L12 yttrium trialuminide by LDA -> bulk modulus B0 84 GPa
hexagonal ordered Ta₀.₈Nb₀.₂C in P6̄m2, constrained to the Ta₄NbN₅ lattice by PET-MAD-S 1.6 (machine-learned potential) -> bulk modulus B0 284 GPa